monoclinic HfO<sub>2</sub>, H in an interstitial position paired with an O interstitial (H<sub>i</sub>–O<sub>i</sub>), total magnetic moment 1 μB for q = -2 and 0 μB for q = -3, metastable configuration at q = -3
functional: DD-r2SCAN + one-dimensional multiphonon theory with HSE06 coupling
remark: one charge is never the lowest (negative U); the pair isn't bound at some charges; the carrier changes its orbital on the way; one vibration describes it poorly; the host also self-traps holes; other routes probably dominate; such values missed their lab check badly, and real capture can be far faster
hole trapping cross-section at room temperature, direct multiphonon mechanism, trap charge -3 before capture: 7.2e-20 cm²

Si<sub>2</sub>Cl<sub>6</sub>/monolayer WS<sub>2</sub>, freestanding, non-dissociative adsorption, θ = 0.72 nm⁻²
functional: RPBE-D3//r2SCAN+rVV10
remark: not checked against measurements
adsorption energy (negative if bound): -0.55 eV

the reaction Ru(C2H5)Cp(CO)2* → Ru(C2H5)Cp(CO)* + CO* on Ru(10-15) precovered with 8.9 CO per nm², 1.69 nm² cell
functional: harmonic transition-state theory on optB88-vdW//rev-vdW-DF2
remark: the same calculation in rev-vdW-DF2 missed its lab check on clean surfaces' barriers; may be too fast, as any rise to the separated fragments isn't counted
200 °C forward rate constant, log10(k/s⁻¹): 6.3
300 °C forward rate constant, log10(k/s⁻¹): 7.5
400 °C forward rate constant, log10(k/s⁻¹): 8.4

gas-phase formation of SiHBrI<sub>2</sub> and H<sub>2</sub> from SiH<sub>2</sub>I<sub>2</sub> and HBr by protonolysis
functional: transition-state theory with Eckart tunneling on CCSD(T)//ωB97X-D3(BJ)
remark: the same calculation in ωB97M-V missed its lab check on rates; its basis overbinds saddles with such heavy atoms, so the barrier is probably too low
base-10 logarithm of the limiting high-pressure rate constant k<sub>∞</sub> in cm³ molecule⁻¹ s⁻¹ at 100 °C: -35.4
base-10 logarithm of the limiting high-pressure rate constant k<sub>∞</sub> in cm³ molecule⁻¹ s⁻¹ at 200 °C: -30.7
base-10 logarithm of the limiting high-pressure rate constant k<sub>∞</sub> in cm³ molecule⁻¹ s⁻¹ at 300 °C: -27.5
base-10 logarithm of the limiting high-pressure rate constant k<sub>∞</sub> in cm³ molecule⁻¹ s⁻¹ at 400 °C: -25.3

amorphous In-Zn-O with In:Zn = 1:3, O atom (bonded to 1 In and 3 Zn at 1.91 to 2.32 Å), defect-free, melt-quenched sample 7
functional: LAK on r2SCAN geometries
remark: such values missed their lab check; a learned potential made the glass
NQCC C_Q for ¹⁷O: -3.46 MHz

a single Ru adatom on monolayer 1T-HfSe2
functional: r2SCAN+rVV10
shortest distance to an Se atom at the most stable adsorption site: 2.43 angstrom
perpendicular height over the clean surface's highest atom, in the most favorable site: 0.58 angstrom
net Bader charge at the lowest-energy adsorption site: 0.00 e
adatom local spin magnetic moment, magnitude, by Hirshfeld analysis at the energetically most favorable site: 1.57 Bohr magnetons

subsurface interstitial B under the Si-terminated C49-TiSi2(021) surface, axes a < c < b, 1.2 B atoms/nm², most stable site 2.37 to 4.73 Å deep
functional: rev-vdW-DF2
remark: the real surface would probably be partly covered by its own adatoms; a host atom moved far off its site
maximum atomic displacement d<sub>max</sub> in the host: 1.35 angstrom
energy penalty for host lattice deformation: 2.17 eV

α-Al<sub>2</sub>O<sub>3</sub> (No. 167), Cu replacing Al (Cu<sub>Al</sub>), net magnetization 1 μB (q = -1), 0 μB (q = -2)
functional: r2SCAN meta-GGA
remark: such barriers missed their lab check, and real ones can be far lower
classical barrier to electron trapping by the defect in charge state -1, from configuration-coordinate curves: 0.48 eV
electron capture barrier from Marcus theory (initial charge state -1): 0.28 eV
Marcus activation energy for hole capture by the defect in charge state -2: 1.25 eV

cleavage of the Si–N bond in the cluster model Si(OSiH<sub>3</sub>)<sub>2</sub>(NH<sub>2</sub>)–NHSiH<sub>3</sub> of silicon oxynitride by OH⁻ and N(CH<sub>3</sub>)<sub>4</sub>⁺ in water, 3 extra explicit H2O, [preassociated etchant] = 1 M, associative mechanism
functional: r2SCAN-D4/SMD//B3LYP-D4
remark: this method missed its lab check; the change with temperature is unreliable; probably overstates the barrier, as another protonated group would leave first; ωB97M-V's Si-N barriers are far below those from measured etch rates
log10 of the Eyring rate constant per bond (s⁻¹) at 80 °C and 1 M preassociated etchant: 4.5

hexagonal GaN, Mn replacing Ga (Mn<sub>Ga</sub>), q = +1, S = 3/2, approximate Cs symmetry
functional: DD-PBE0 on HSE06 geometries
spin population summed over all Ga atoms: 0.11 electrons
spin population summed over all Mn atoms: 2.99 electrons
spin population summed over all N atoms: -0.10 electrons

Cu (No. 225), Co randomly substituted for Cu, 2.9 defects per 100 lattice sites, initialized ferromagnetically, no phonons, orientationally averaged, Mott two-current model without spin mixing
functional: PBEsol + Kubo-Greenwood
remark: spin mixing could raise it severalfold; functionals differ widely on it; a cell was relaxed with other moments than it ended with
ρ<sub>res</sub>: 2.9 uOhm cm
ρ<sub>res</sub>/c (c = defect concentration): 1.0 μΩ cm per % of sites

amorphous In<sub>2</sub>O<sub>3</sub> (a-In<sub>2</sub>O<sub>3</sub>), O atom (bonded to 4 In; to 3 In without the defect; 3.40 Å from the defect) at an O vacancy with one H 3.8 Å away (charge -1; as H on metal; the missing O was bonded to 3 In; the metals nearest to the vacant site are In at 1.8 Å, In at 1.9 Å, In at 2.2 Å, In at 3.5 Å and In at 3.5 Å)
functional: LAK on r2SCAN geometries
remark: such values missed their lab check; a learned potential made the glass; it may ionize in a larger cell; metals trap two of the electrons, and in HSE06 such forms are almost never as stable as charge +1
NQCC C_Q for ¹⁷O: -2.59 MHz